Computed values

Ti$_{2}$PbC MAX phase, structure optimized with r2SCAN
functional: r2SCAN+SOC
product of bulk resistivity and electron mean free path for current along a, with constant mean free path: 9.81 ×10⁻¹⁶ Ω m²
resistivity–mean free path product for transport along c, constant-λ approximation: 53.6 ×10⁻¹⁶ Ω m²
ρ·λ (constant-MFP model, with ρ taken as 3/Tr σ): 13.5 ×10⁻¹⁶ Ω m²

La$_{7}$Ni$_{3}$ (space group #186), structure optimized with r2SCAN
functional: DFT (r2SCAN)
product of bulk resistivity and electron mean free path for current along a, with constant mean free path: 36.7 ×10⁻¹⁶ Ω m²
resistivity–mean free path product for transport along c, constant-λ approximation: 24.2 ×10⁻¹⁶ Ω m²
ρ·λ (constant-MFP model, with ρ taken as 3/Tr σ): 31.3 ×10⁻¹⁶ Ω m²

LaNi2Al3 (space group Cmcm), r2SCAN structure, axes c < b < a
functional: DFT-PBEsol
product of bulk resistivity and electron mean free path for current along a, with constant mean free path: 14.8 ×10⁻¹⁶ Ω m²
(ρ₀λ)_b, constant mean free path: 20.6 ×10⁻¹⁶ Ω m²
resistivity–mean free path product for transport along c, constant-λ approximation: 21.7 ×10⁻¹⁶ Ω m²
ρ·λ (constant-MFP model, with ρ taken as 3/Tr σ): 18.5 ×10⁻¹⁶ Ω m²

LuRh (space group Pm-3m), r2SCAN structure
functional: LAK
ρ₀λ figure of merit in the constant-mean-free-path approximation: 16.1 ×10⁻¹⁶ Ω m²

LaPdHg (space group P-62m), r2SCAN structure
functional: hybrid DFT (HSE06)
product of bulk resistivity and electron mean free path for current along a, with constant mean free path: 24.9 ×10⁻¹⁶ Ω m²
resistivity–mean free path product for transport along c, constant-λ approximation: 11.8 ×10⁻¹⁶ Ω m²
ρ·λ (constant-MFP model, with ρ taken as 3/Tr σ): 18.2 ×10⁻¹⁶ Ω m²

Ru$_{4}$Al$_{3}$B$_{2}$ (space group #123), structure optimized with r2SCAN
functional: DFT-PBEsol
product of bulk resistivity and electron mean free path for current along a, with constant mean free path: 28.1 ×10⁻¹⁶ Ω m²
resistivity–mean free path product for transport along c, constant-λ approximation: 14.3 ×10⁻¹⁶ Ω m²
ρ·λ (constant-MFP model, with ρ taken as 3/Tr σ): 21.2 ×10⁻¹⁶ Ω m²

SrPd$_{5}$ (space group #191)
functional: TASK
remark: not checked against measurements
product of bulk resistivity and electron mean free path for current along a, with constant mean free path: 13.4 ×10⁻¹⁶ Ω m²
resistivity–mean free path product for transport along c, constant-λ approximation: 7.40 ×10⁻¹⁶ Ω m²
ρλ averaged over directions at constant λ: 10.5 ×10⁻¹⁶ Ω m²

Tl$_{2}$PdSe$_{2}$ (space group #55), structure optimized with r2SCAN, axes chosen so that b > a > c
functional: DFT-PBEsol
remark: without dispersion, so weakly bound layers or chains may lie too far apart; it has a gap, or nearly one, in some functional, so may be no metal
product of bulk resistivity and electron mean free path for current along a, with constant mean free path: 179 ×10⁻¹⁶ Ω m²
(ρ₀λ)_b, constant mean free path: 101 ×10⁻¹⁶ Ω m²
resistivity–mean free path product for transport along c, constant-λ approximation: 128 ×10⁻¹⁶ Ω m²
ρ·λ (constant-MFP model, with ρ taken as 3/Tr σ): 129 ×10⁻¹⁶ Ω m²

B2 ScRu, structure optimized with r2SCAN
functional: DFT (r2SCAN)
ρ₀λ figure of merit in the constant-mean-free-path approximation: 6.52 ×10⁻¹⁶ Ω m²

LaPtSi2 (space group Cmcm), r2SCAN structure, axes c < a < b
functional: hybrid DFT (HSE06)
product of bulk resistivity and electron mean free path for current along a, with constant mean free path: 14.8 ×10⁻¹⁶ Ω m²
(ρ₀λ)_b, constant mean free path: 29.5 ×10⁻¹⁶ Ω m²
resistivity–mean free path product for transport along c, constant-λ approximation: 14.0 ×10⁻¹⁶ Ω m²
ρ·λ (constant-MFP model, with ρ taken as 3/Tr σ): 17.3 ×10⁻¹⁶ Ω m²

W$_{2}$CoB$_{2}$ (space group #71)
functional: DFT (r2SCAN)
remark: not checked against measurements
product of bulk resistivity and electron mean free path for current along a, with constant mean free path: 10.3 ×10⁻¹⁶ Ω m²
(ρ₀λ)_b, constant mean free path: 8.35 ×10⁻¹⁶ Ω m²
resistivity–mean free path product for transport along c, constant-λ approximation: 14.8 ×10⁻¹⁶ Ω m²
ρλ averaged over directions at constant λ: 10.6 ×10⁻¹⁶ Ω m²

Lu$_{2}$Cu$_{2}$In (space group #127), structure optimized with r2SCAN
functional: DFT-PBEsol
product of bulk resistivity and electron mean free path for current along a, with constant mean free path: 16.1 ×10⁻¹⁶ Ω m²
resistivity–mean free path product for transport along c, constant-λ approximation: 8.28 ×10⁻¹⁶ Ω m²
ρ·λ (constant-MFP model, with ρ taken as 3/Tr σ): 12.3 ×10⁻¹⁶ Ω m²

Ir$_{3}$Si (space group #140), structure optimized with r2SCAN
functional: LAK
product of bulk resistivity and electron mean free path for current along a, with constant mean free path: 19.4 ×10⁻¹⁶ Ω m²
resistivity–mean free path product for transport along c, constant-λ approximation: 18.7 ×10⁻¹⁶ Ω m²
ρ·λ (constant-MFP model, with ρ taken as 3/Tr σ): 19.1 ×10⁻¹⁶ Ω m²

LaCu$_{2}$ (space group #191)
functional: RPBE
remark: not checked against measurements
product of bulk resistivity and electron mean free path for current along a, with constant mean free path: 10.3 ×10⁻¹⁶ Ω m²
resistivity–mean free path product for transport along c, constant-λ approximation: 16.7 ×10⁻¹⁶ Ω m²
ρλ averaged over directions at constant λ: 11.8 ×10⁻¹⁶ Ω m²

Ta$_{5}$B$_{6}$ (space group #65), relaxed using the r2SCAN functional, a the shortest axis and b the longest
functional: DFT (r2SCAN)
product of bulk resistivity and electron mean free path for current along a, with constant mean free path: 11.9 ×10⁻¹⁶ Ω m²
(ρ₀λ)_b, constant mean free path: 13.0 ×10⁻¹⁶ Ω m²
resistivity–mean free path product for transport along c, constant-λ approximation: 13.8 ×10⁻¹⁶ Ω m²
ρ·λ (constant-MFP model, with ρ taken as 3/Tr σ): 12.9 ×10⁻¹⁶ Ω m²

LiPdIn$_{2}$ (space group #225)
functional: hybrid DFT (HSE06)
remark: not checked against measurements
ρ₀λ figure of merit in the constant-mean-free-path approximation: 12.3 ×10⁻¹⁶ Ω m²

NiCuSb$_{2}$ (space group #164)
functional: RPBE
remark: not checked against measurements
product of bulk resistivity and electron mean free path for current along a, with constant mean free path: 10.4 ×10⁻¹⁶ Ω m²
resistivity–mean free path product for transport along c, constant-λ approximation: 16.6 ×10⁻¹⁶ Ω m²
ρλ averaged over directions at constant λ: 11.9 ×10⁻¹⁶ Ω m²

Y$_{3}$Rh$_{2}$Si$_{3}$ (space group #63), r²SCAN geometry, a < b < c setting
functional: DFT-PBEsol
product of bulk resistivity and electron mean free path for current along a, with constant mean free path: 19.9 ×10⁻¹⁶ Ω m²
(ρ₀λ)_b, constant mean free path: 29.9 ×10⁻¹⁶ Ω m²
resistivity–mean free path product for transport along c, constant-λ approximation: 34.1 ×10⁻¹⁶ Ω m²
ρ·λ (constant-MFP model, with ρ taken as 3/Tr σ): 26.5 ×10⁻¹⁶ Ω m²

TaSiAs (space group #129), structure optimized with r2SCAN
functional: DFT (r2SCAN)
product of bulk resistivity and electron mean free path for current along a, with constant mean free path: 31.8 ×10⁻¹⁶ Ω m²
resistivity–mean free path product for transport along c, constant-λ approximation: 27.1 ×10⁻¹⁶ Ω m²
ρ·λ (constant-MFP model, with ρ taken as 3/Tr σ): 30.1 ×10⁻¹⁶ Ω m²

PdGa$_{5}$ (space group #140), structure optimized with r2SCAN
functional: DFT-PBEsol
product of bulk resistivity and electron mean free path for current along a, with constant mean free path: 26.0 ×10⁻¹⁶ Ω m²
resistivity–mean free path product for transport along c, constant-λ approximation: 10.4 ×10⁻¹⁶ Ω m²
ρ·λ (constant-MFP model, with ρ taken as 3/Tr σ): 17.3 ×10⁻¹⁶ Ω m²

CaMgPb (space group Pnma), r2SCAN structure, axes b < a < c
functional: hybrid DFT (HSE06)
remark: its Fermi surface is small, so slight doping could change this greatly
product of bulk resistivity and electron mean free path for current along a, with constant mean free path: 795 ×10⁻¹⁶ Ω m²
(ρ₀λ)_b, constant mean free path: 1360 ×10⁻¹⁶ Ω m²
resistivity–mean free path product for transport along c, constant-λ approximation: 858 ×10⁻¹⁶ Ω m²
ρ·λ (constant-MFP model, with ρ taken as 3/Tr σ): 950 ×10⁻¹⁶ Ω m²

NbRu (space group P4/mmm), r2SCAN structure
functional: hybrid DFT (HSE06)
remark: the lattice has imaginary phonons at 295 K in one or more functionals
product of bulk resistivity and electron mean free path for current along a, with constant mean free path: 6.38 ×10⁻¹⁶ Ω m²
resistivity–mean free path product for transport along c, constant-λ approximation: 4.68 ×10⁻¹⁶ Ω m²
ρ·λ (constant-MFP model, with ρ taken as 3/Tr σ): 5.69 ×10⁻¹⁶ Ω m²

testibiopalladite (PdSbTe), structure optimized with r2SCAN
functional: r2SCAN+SOC
ρ₀λ figure of merit in the constant-mean-free-path approximation: 20.9 ×10⁻¹⁶ Ω m²

Nb$_{3}$Be$_{2}$ (space group #127)
functional: RPBE
remark: not checked against measurements
product of bulk resistivity and electron mean free path for current along a, with constant mean free path: 10.9 ×10⁻¹⁶ Ω m²
resistivity–mean free path product for transport along c, constant-λ approximation: 7.66 ×10⁻¹⁶ Ω m²
ρλ averaged over directions at constant λ: 9.54 ×10⁻¹⁶ Ω m²

Hf$_{5}$CuPb$_{3}$ (space group #193), structure optimized with r2SCAN
functional: DFT (r2SCAN)
product of bulk resistivity and electron mean free path for current along a, with constant mean free path: 37.8 ×10⁻¹⁶ Ω m²
resistivity–mean free path product for transport along c, constant-λ approximation: 9.68 ×10⁻¹⁶ Ω m²
ρ·λ (constant-MFP model, with ρ taken as 3/Tr σ): 19.2 ×10⁻¹⁶ Ω m²

NbPd$_{2}$ (space group #71)
functional: r2SCAN+SOC
remark: not checked against measurements
product of bulk resistivity and electron mean free path for current along a, with constant mean free path: 6.11 ×10⁻¹⁶ Ω m²
(ρ₀λ)_b, constant mean free path: 8.01 ×10⁻¹⁶ Ω m²
resistivity–mean free path product for transport along c, constant-λ approximation: 15.6 ×10⁻¹⁶ Ω m²
ρλ averaged over directions at constant λ: 8.51 ×10⁻¹⁶ Ω m²

rock-salt yttrium arsenide (space group #225), structure optimized with r2SCAN
functional: LAK
ρ₀λ figure of merit in the constant-mean-free-path approximation: 136 ×10⁻¹⁶ Ω m²

antiperovskite La$_{3}$InC, structure optimized with r2SCAN
functional: r2SCAN+SOC
ρ₀λ figure of merit in the constant-mean-free-path approximation: 42.0 ×10⁻¹⁶ Ω m²

NiB (nickel monoboride) (space group #63)
functional: RPBE
remark: not checked against measurements
product of bulk resistivity and electron mean free path for current along a, with constant mean free path: 14.9 ×10⁻¹⁶ Ω m²
(ρ₀λ)_b, constant mean free path: 11.2 ×10⁻¹⁶ Ω m²
resistivity–mean free path product for transport along c, constant-λ approximation: 9.15 ×10⁻¹⁶ Ω m²
ρλ averaged over directions at constant λ: 11.3 ×10⁻¹⁶ Ω m²

La3MgBi5 (space group P63/mcm), r2SCAN structure
functional: LAK
remark: without dispersion, so weakly bound layers or chains may lie too far apart
product of bulk resistivity and electron mean free path for current along a, with constant mean free path: 37.2 ×10⁻¹⁶ Ω m²
resistivity–mean free path product for transport along c, constant-λ approximation: 22.5 ×10⁻¹⁶ Ω m²
ρ·λ (constant-MFP model, with ρ taken as 3/Tr σ): 30.5 ×10⁻¹⁶ Ω m²

PtTl$_{2}$ (space group #140), structure optimized with r2SCAN
functional: r2SCAN+SOC
product of bulk resistivity and electron mean free path for current along a, with constant mean free path: 16.2 ×10⁻¹⁶ Ω m²
resistivity–mean free path product for transport along c, constant-λ approximation: 23.2 ×10⁻¹⁶ Ω m²
ρ·λ (constant-MFP model, with ρ taken as 3/Tr σ): 18.0 ×10⁻¹⁶ Ω m²

antiperovskite La$_{3}$AlN (space group #221), structure optimized with r2SCAN
functional: DFT-PBEsol
remark: without dispersion, so weakly bound layers or chains may lie too far apart
ρ₀λ figure of merit in the constant-mean-free-path approximation: 19.4 ×10⁻¹⁶ Ω m²